Q: What does PET-MAD-S 1.6 (machine-learned potential) give for rhombohedral SrCaS2 [R-3m] (+1% biaxial strain in the (10-10) plane)?
A: The energy difference ΔE with respect to the unstrained lattice is 1.814 meV/atom and the avg. in-plane stress (+ = tension) is 1.110 GPa.

Task: estimate the r2SCAN result for orthorhombic Cs2AuCl [Cmcm] (-1.2% biaxial strain in the (001) plane).
Answer: energy difference ΔE with respect to the unstrained lattice 0.823 meV/atom and avg. in-plane stress (+ = tension) -0.265 GPa

Task: estimate the MACE-MPA-0 (machine-learned potential) result for orthorhombic Si2Ge3C [Imm2] (+0.75% shear strain between [010] and [100]).
Answer: energy difference ΔE with respect to the unstrained lattice 0.078 meV/atom and τ 0.182 GPa

Q: What does HISS give for TaNbBi2 [Pmm2] (+2% biaxial strain in the (010) plane, other dimensions held)?
A: The energy difference ΔE with respect to the unstrained lattice is 13.70 meV/atom and the avg. in-plane stress (+ = tension) is 4.968 GPa.